{"compound": "Sc substituting for Al at the coincidence interface of Al3Sc(111) with two sheets of graphene", "system": "one antisite atom per 0.87 nm², matched at 3:16 surface cells, rotated by 30°, graphene strained by 1.8% and 1.8%", "method": "r²SCAN+rVV10", "remark": "the same calculation in r2SCAN missed its lab check; an idealized interface, with no sites tried inside the graphene", "Rice-Wang change in the work of separation per antisite atom (negative if embrittling) (antisite atom on the graphene fracture surface) [eV]": 4.02, "change in the work of separation per area (antisite atom on the graphene fracture surface) [J/m²]": 0.74}
{"compound": "trigonal Ni₂Al₃", "space_group": "P3̄m1", "system": "Cl in an interstitial position", "method": "LAK + defect scattering theory", "remark": "not checked against measurements; a host atom left its site as it relaxed", "orientationally averaged specific residual resistivity (dilute limit) [μΩ cm per at.%]": 38.7}
{"compound": "Cl-covered Si(001)-2×1", "system": "reaction AsH3(g) + Cl* → AsH2* + HCl(g) (exchange with a surface group; the two bonds swap partners) at a surface Ge atom next to Si, 2.36 nm² cell", "method": "transition-state theory on RPBE//r²SCAN+rVV10", "remark": "not checked against measurements", "lg(r/s⁻¹) per vacant site for reaction from the gas phase at 400 °C and 1 Torr": -10.2, "lg(r/s⁻¹) per vacant site for reaction from the gas phase at 600 °C and 1 Torr": -7.2, "lg(r/s⁻¹) per vacant site for reaction from the gas phase at 800 °C and 1 Torr": -5.3, "lg(r/s⁻¹) per vacant site for reaction from the gas phase at 1000 °C and 1 Torr": -3.9}
{"compound": "monoclinic InGaZnO₄", "space_group": "P2/m", "system": "Li replacing Zn neighboring W replacing In, Ga and Zn ordered in rows, charge +2, on the In site with 6 O at 2.15 to 2.21 Å, atom: W with 6 O at 1.84 to 2.06 Å, part of the defect", "method": "r²SCAN ΔSCF", "remark": "such values missed their lab check, which had only other elements; less sure, as charge may have moved towards the hole", "W 4f XPS chemical shift vs. W on the Ga site (q = +3) [eV]": -0.68, "final-state component of the W 4f CLS (vs. W_Ga with q = +3) [eV]": -0.14}
{"compound": "Ge", "space_group": "Fd-3m", "system": "recoiling Ge atom, bonded to 4 Ge, 144-atom cell at 0 K, kicked about 3° off [110], 37° from pointing at a bonded neighbour, on a line that passes 0.2 Å from the Ge atom 4.0 Å ahead, one trajectory after a recoil of 32.6 eV", "method": "PBEsol on r²SCAN geometries", "remark": "not checked against measurements", "highest potential energy of any trajectory frame, referenced to the ideal crystal [eV]": 19.43}
{"compound": "clean Ru(0001)", "system": "reaction [C2H3O2]* + Hf(MeCp)2Me(OMe) → Me* + [C2H3O2]Hf(MeCp)2(OMe)* (Hf(MeCp)2Me(OMe) = methoxo(methyl)bis(methylcyclopentadienyl)hafnium) at a full inhibitor layer of acetic acid (bound by AcOH → C2H3O2* + ½ H2; 7.6 per nm²), less one molecule per cell,, cell footprint 1.57 nm²", "method": "optB88-vdW//r²SCAN+rVV10", "remark": "not checked against measurements", "adsorbed-product state energy with respect to the isolated reactants [eV]": -1.08}
{"compound": "polar orthorhombic ZrO₂ (space group 29) with cation-site Nd at 12.5% and compensating O vacancies on 3.12% of the O sublattice", "system": "zero pressure, one Zr₂₈Nd₄O₆₂ SQS", "method": "r²SCAN+rVV10", "remark": "the polar phase is strongly distorted", "density ρ [g/cm³]": 6.129, "effective polar phonon frequency ω_eff [cm-1]": 260}
{"compound": "amorphous HfO₂ surface with an OH density of 6.7 nm⁻²", "system": "reaction HfCl4 → HfCl3* + Cl* at a full inhibitor layer of trimethoxy(propyl)silane (bound by Si(nPr)(OMe)3 + H* → SiC5H13O2* + CH4O; 2.5 per nm²), less one molecule per cell,, cell footprint 1.19 nm²", "method": "optB88-vdW//r²SCAN+rVV10", "remark": "not checked against measurements; from a constrained structure, not a true saddle; one patch of a glass that a learned potential made", "apparent activation energy relative to the separated reactants [eV]": -1.08, "activation barrier from the adsorbed state [eV]": 0.71, "increase in TS energy caused by the inhibitor, relative to the uninhibited surface, each at its best site [eV]": 0.92}
{"compound": "dissociation of adsorbed CH₃CH(CH₃)OH into adsorbed CH₃C(CH₃)OH and H on Rh(111)", "method": "RPBE//rev-vdW-DF2", "remark": "not checked against measurements", "surface reaction energy ΔE, each adsorbate in its own cell [eV]": 0.32}
{"compound": "amorphous indium gallium zinc oxide with an atomic ratio of In:Ga:Zn = 10:1:1", "system": "O atom (neighbours Zn at 2.02 Å (which has 5 O), In at 2.12 Å (5 O), In at 2.19 Å (6 O), In at 2.23 Å (6 O); 2.54 Å from the defect) at an O vacancy (charge 0; the missing O was bonded to 4 In; nearest metals In at 1.7 Å, In at 2.3 Å, In at 2.6 Å, In at 2.7 Å and Ga at 3.4 Å), spectrum broadened by 1 eV, photon energies calibrated using the experimental ZnO peak", "method": "LAK with a full core hole on r²SCAN geometries", "remark": "not checked against measurements; a learned potential made the glass; it may ionize in a larger cell", "absolute height of the 1st of 3 peaks in the oxygen K-edge absorption spectrum [Mb]": 0.92, "oxygen K-edge photoabsorption cross section at peak 2 of 3 [Mb]": 0.63, "σ_abs at the 3rd of 3 O K-edge peaks [Mb]": 0.37}
{"compound": "F-43m InP containing 7.3×10²⁰ cm⁻³ of Sn_In defects (3.7% of In sites)", "system": "neutral dopant repeated periodically, cell clamped at the dopant-free r2SCAN+rVV10 lattice, SO coupling ignored", "method": "r2SCAN", "remark": "the same calculation in HSE06 missed its lab check", "optical band gap widening of the undoped host with the same number of electrons in the rigid-band model [eV]": 1.036, "optical mass m_opt of the unperturbed host bands filled to the same electron concentration [m₀]": 0.276, "bare plasma frequency ωp of the pristine host under rigid-band n-type doping to the same carrier density [eV]": 1.90}
{"compound": "amorphous SiOₓ with x = 1.75 (modelled as Si40O70)", "system": "reaction Si-Si + HF → Si-F + H-Si of one molecule with one Si-Si bond, at one 2.37 Å bond picked for a low transition state, with the attacked Si bonded to 3 O and 1 Si, and the leaving Si to 3 O and 1 Si at angles of 107°, 110° and 112° to the bond, in the product", "method": "r²SCAN+rVV10", "remark": "the glass is a bond-switching model", "Bader atomic charge Q of the attacked silicon centre [e]": 3.28, "AIM charge on the departing silicon atom [e]": 3.13, "Bader charge of the fluorine from the molecule [e]": -0.86, "AIM charge on the hydrogen atom being transferred [e]": -0.67}
{"compound": "vacant O site near the boundary between Al₂O₃ and GaN(0001)", "system": "a-Al₂O₃/GaN(0001̄) N-face, interface 2, 2.9 Å into the a-Al₂O₃, site bonded to 3 Al", "method": "HSE06", "remark": "one site in one model; a metastable level; includes a wider rearrangement of the stack; a lower structure may be missing; this method missed its lab check; includes rebonding", "mass-weighted structural difference between the equilibrium geometries in charge states +2 and +1 [amu^½ Å]": 16.8}
{"compound": "thermal ALD of NiSi2 on Si-terminated NiSi2(111) from Ni(tmeda)Cl2, then SiH4, then H2", "system": "doses: 10 Pa for 2 s then 100 Pa for 10 s then 100 Pa for 10 s, with 5 s purges, tmeda: tetramethylethylenediamine", "method": "a mean-field microkinetic model on RPBE//rev-vdW-DF2 (worse than guessing on published processes)", "remark": "this model missed its lab check; growth from the precursor alone may be false; the model has no sink for the precursor's carbon, so any that stays limits growth; some by-products' volatility is assumed; the precursor may be bound too weakly, as this method favours another spin; saturation is unsure, as dense layers rebuild the surface; self-limited growth, off the film's composition; not yet steady", "net Ni gain per ALD cycle at a substrate temperature of 400 °C [atoms/nm²]": 0.30, "net Si gain per ALD cycle at a substrate temperature of 400 °C [atoms/nm²]": 0.0058}
{"compound": "gas-phase reaction of RhCl(PF₃)₂ with SiH₂Cl₂ giving the oxidative-addition product Rh(SiH₂Cl)Cl₂(PF₃)₂", "method": "r²SCAN-D4//ωB97X-D3(BJ)", "remark": "the same calculation in ωB97M-V missed its lab check on activation energies", "enthalpic barrier at 298 K from infinitely separated reactants along the singlet reaction path [kJ/mol]": -43.6}
{"compound": "sp²-bonded a-BN", "system": "one HF molecule, passing through a ring of 9 B and 9 N at one periodic cell's bottleneck, centred 2.15 Å from the nearest atom of the undisturbed structure, closest contact 1.45 Å between H of the gas and N of the glass", "method": "PBE0-D3(BJ) on r²SCAN+rVV10 geometries", "remark": "not checked against measurements; the glass is a bond-switching model; for the intact gas, which may also react with the glass", "permeation energy barrier ΔE_perm (top of the easiest pathway through the glass, with the free gas as zero) [eV]": 0.17, "activation energy for diffusion, from the most stable site to the top of the easiest path through the glass [eV]": 0.62}